Within EAM (force field), the (112̄0) surface plane of rhombohedral Pt₂PdNi₄ [R3m] (5.3 Å thick film) is found to have a specific surface energy of 2.1 J m-2.

Within PET-OMAD-S (machine-learned potential), the (0 0 1) surface plane of tetragonal PtPd₈ [I4/mmm] (3.9 Å thick film) is found to have a specific surface energy of 1.8 J m-2.

The (110) surface of Ti2NbRh3 [P4/mmm] (8.2 Å film) was studied in HSEsol+SOC (remark: doubtful: it includes the strain energy of another functional's geometry), where its specific surface energy equals 2.3 J m-2.

The (1 0 0) surface plane of monoclinic Co₃Ni₈ [C2/m] (7.5 Å thick film) was studied in HSEsol (remark: doubtful: it includes the strain energy of another functional's geometry), where its specific surface energy equals 2.3 J m-2.

The (10-10) surface of CoAl6Ge2 [P-62m] (17.2 Å film) was studied in r²SCAN+rVV10 (remark: doubtful: it includes the strain energy of another functional's geometry), where its specific surface energy equals 0.9 J m-2.

The (112̄0) surface plane of hexagonal SrAuAs [P6̄m2] (4.4 Å thick film) was studied in r²SCAN+SOC (remark: doubtful: it includes the strain energy of another functional's geometry), where its specific surface energy equals 0.8 J m-2.

Within WC, the (1 0 0) surface plane of tetragonal CaRuCoSi₂ [I4̄m2] (10.0 Å thick film) (remark: doubtful: it includes the strain energy of another functional's geometry) is found to have a specific surface energy of 2.2 J m-2.

The (0 1 0) surface plane of monoclinic SrCF [C2/m] (8.1 Å thick film) was studied in DFT-PBEsol, where its specific surface energy equals 0.7 J m-2.

The (100) surface of Zn2NBr [Pna21] (12.4 Å film) was studied in DFT-PBEsol, where its specific surface energy equals 0.7 J m-2.

Within SG4, the (101̄0) surface plane of hexagonal Sc₂ZnAl₃ [P6₃/mmc] (9.2 Å thick film) (remark: doubtful: it includes the strain energy of another functional's geometry) is found to have a specific surface energy of 1.6 J m-2.

Within optB88-vdW, the (1 1 0) surface plane of tetragonal ScHfZn₂ [P4/mmm] (9.2 Å thick film) (remark: doubtful: it includes the strain energy of another functional's geometry) is found to have a specific surface energy of 1.7 J m-2.

The (1 1 0) surface plane of tetragonal HfNbIn [I4mm] (12.5 Å thick film) was studied in hybrid DFT (HSE06) (remark: doubtful: it includes the strain energy of another functional's geometry), where its specific surface energy equals 1.9 J m-2.

The (0 1 0) surface plane of orthorhombic Mg₃IrCu [Cmcm] (16.4 Å thick film) was studied in r²SCAN+SOC (remark: doubtful: it includes the strain energy of another functional's geometry), where its specific surface energy equals 0.6 J m-2.

The (1 0 1) surface plane of tetragonal platinum silicide [I4/mcm] (8.0 Å thick film) was studied in SevenNet-l3i5 (machine-learned potential), where its specific surface energy equals 1.3 J m-2.

Within DFT-PBEsol, the (001) surface of Pt7Ag4 [C2/m] (13.4 Å film) is found to have a specific surface energy of 1.8 J m-2.

Within MACE-MPA-0 (machine-learned potential), the (0001) surface plane of rhombohedral Zr₆Ti₁₂O [R3̄m] (9.6 Å thick film) is found to have a specific surface energy of 1.7 J m-2.

The (101) surface of RuNi2Al3 [P4/mmm] (5.6 Å film) was studied in DFT-PBEsol, where its specific surface energy equals 2.6 J m-2.

The (1 0 1) surface plane of tetragonal Sr₂Sb₂Te [I4/mmm] (4.2 Å thick film) was studied in MS0 (remark: doubtful: it includes the strain energy of another functional's geometry), where its specific surface energy equals 0.4 J m-2.

The (1 1 0) surface plane of tetragonal Y₄AgZn [P4/mmm] (10.0 Å thick film) was studied in PET-OMAD-S (machine-learned potential), where its specific surface energy equals 0.9 J m-2.

The (112̄0) surface plane of trigonal Ta₄Al₂CN [P3̄m1] (4.5 Å thick film) was studied in DFT (r2SCAN), where its specific surface energy equals 2.6 J m-2.

The (112̄0) surface plane of rhombohedral Zr₂GaC [R3m] (9.9 Å thick film) was studied in PET-OMat-S (machine-learned potential), where its specific surface energy equals 1.6 J m-2.

The (1 0 0) surface plane of tetragonal Hg₂ZnSTe₂ [I4̄m2] (8.7 Å thick film) was studied in hybrid DFT (HSE06) (remark: doubtful: it includes the strain energy of another functional's geometry), where its specific surface energy equals 0.2 J m-2.

The (0 1 0) surface plane of monoclinic ZrTaW₂C₄ [P2₁/m] (4.7 Å thick film) was studied in r²SCAN+D3(BJ)+SOC (remark: doubtful: it includes the strain energy of another functional's geometry), where its specific surface energy equals 3.5 J m-2.

Within PET-OMAD-S (machine-learned potential), the (112̄0) surface plane of rhombohedral CaCuZnAl [R3m] (4.2 Å thick film) is found to have a specific surface energy of 1.0 J m-2.

The (101̄0) surface plane of hexagonal TiCoSn [P6₃/mmc] (11.4 Å thick film) was studied in DFT (LDA) (remark: doubtful: it includes the strain energy of another functional's geometry), where its specific surface energy equals 2.2 J m-2.

Within DFT-PBEsol, the (1 0 0) surface plane of monoclinic MnAuO₃ [P2₁/m] (8.9 Å thick film) (remark: not the ground state; doubtful) is found to have a specific surface energy of 0.8 J m-2.

The (0 1 0) surface plane of monoclinic In₂B₂As₃Sb [Cm] (3.7 Å thick film) was studied in DFT-PBEsol, where its specific surface energy equals 0.4 J m-2.

Within TPSS, the (0 1 0) surface plane of orthorhombic SrN₆ [Fddd] (11.5 Å thick film) (remark: doubtful: it includes the strain energy of another functional's geometry) is found to have a specific surface energy of 0.3 J m-2.

Within hybrid DFT (HSE06), the (110) surface of VFeGa [I4mm] (10.0 Å film) (remark: doubtful: it includes the strain energy of another functional's geometry) is found to have a specific surface energy of 1.9 J m-2.

The (112̄0) surface plane of rhombohedral ZnAlPS [R3m] (5.7 Å thick film) was studied in DFT-PBEsol, where its specific surface energy equals 0.8 J m-2.

The (1 1 0) surface plane of orthorhombic CdGaNO [Pca2₁] (8.9 Å thick film) was studied in DFT (LDA) (remark: doubtful: it includes the strain energy of another functional's geometry), where its specific surface energy equals 1.7 J m-2.

The (101̄0) surface plane of hexagonal Zr₃RhCo₂Ga₃ [P6̄2m] (12.0 Å thick film) was studied in hybrid DFT (HSE06) (remark: doubtful: it includes the strain energy of another functional's geometry), where its specific surface energy equals 2.3 J m-2.